DFT results

Q: What does r2SCAN+rVV10 give for monoclinic Sr2Sb2O2S3 (C2/m, no. 12)?
A: The density is 4.68 g/cm³, the energy above competing phases is -5 meV/atom and the cohesive energy is 4.46 eV/atom.

Q: What does r2SCAN+rVV10 give for orthorhombic K2TeS2 (Imm2, no. 44)?
A: The density is 3.15 g/cm³, the energy above competing phases is 30 meV/atom and the cohesive energy is 3.05 eV/atom.

Q: What does r²SCAN give for tetragonal rhenium platinum silicide (Re2Pt4Si) (P4/mmm, no. 123)?
A: The density is 18.51 g/cm³, the energy above competing phases is 204 meV/atom, the cohesive energy is 6.31 eV/atom and the states at Fermi level is 0.76 per eV per atom.

Q: What does GGA-PBEsol give for hexagonal thorium boride (ThB2) (P6/mmm, no. 191)?
A: The density is 10.66 g/cm³ and the states at Fermi level is 0.30 per eV per atom.